At the HSE06 ΔSCF on r²SCAN+rVV10 geometries level, a C atom (in C4H12NO3Si; bonded to 3 H and C; C-C 1.52 Å) of the adsorbed product of the step O-SiH2(NEt2)* + O3 → O-SiH2(NEtCHMe-OOOH)* (earlier: SiH2(NEt2)2 binds at O-H and loses NEt2 as HNEt2) on (101)-oriented α-cristobalite SiO$_2$ with a single-silanol surface concentration of 4.9 × 10¹⁴ cm⁻² (coverage 0.61 per nm²) (remark: not checked against measurements; the product may have lower forms) shows a core-level C 1s binding-energy shift relative to C bonded to 3 H and C in gaseous SiH2(NEt2)2 of -0.12 eV.